PBEsol run on cubic gallium arsenide (#216), relaxed [111] tensile loading at a fixed hydrostatic pressure of 4 GPa, with the pressurized crystal as the stress and strain reference (remark: not checked against measurements) finished: theoretical tensile strength, taken at the first true-stress peak = 17.6 GPa, nominal tensile strain at the stress maximum = 20 %
r2SCAN run on Σ3 (111)[1-10] symmetric tilt grain boundary in bcc Mo, tension normal to the boundary at 0 K, lateral lattice fixed, 30-site bicrystal, minimum width 4.5 Å, boundary spacing 14 Å, 520 eV cutoff (remark: not checked against measurements; usually a few % past an instability) finished: ideal tensile strength (ITS, max. normal stress) = 38.0 GPa
RPBE run on aluminum nitride (#186), ordered substitutional alloy with As occupying 1/8 of the N sites, hexagonal wurtzite, P3m1-symmetric Al8N7As cell with no net charge, stretched along [0001], free of lateral and shear stress (remark: not checked against measurements; earlier instabilities weren't tested) finished: theoretical tensile strength, taken at the first true-stress peak = 23.0 GPa, nominal tensile strain at the stress maximum = 10.6 %, change in ideal tensile strength relative to the pure host = -35.2 %
r2SCAN run on interstitial O at the Σ7 (321)[-111] symmetric tilt grain boundary in bcc W, GB coverage: 1 O/(0.38 nm²), loading: tension along the GB normal, T: 0 K, lateral lattice: fixed, bicrystal: 60 sites, min. width: 5.5 Å, GB spacing: 13 Å (remark: not checked against measurements; usually a few % past an instability) finished: ideal tensile strength (ITS, max. normal stress) = 28.4 GPa
PBEsol run on silicon (#227), ordered substitutional alloy with C occupying 1/32 of the Si sites, charge-neutral Si31C cell with I-43m symmetry, under [111] uniaxial tensile stress, remaining stresses zero (remark: not checked against measurements; earlier instabilities weren't tested; the crystal gives way abruptly) finished: theoretical tensile strength, taken at the first true-stress peak = 19.3 GPa, nominal tensile strain at the stress maximum = 14.4 %
PBEsol run on cubic boron nitride (#216), under [110] uniaxial tensile stress (remark: the same calculation in r2SCAN missed its lab check; in r2SCAN an instability sets in before the peak) finished: theoretical tensile strength, taken at the first true-stress peak = 89.4 GPa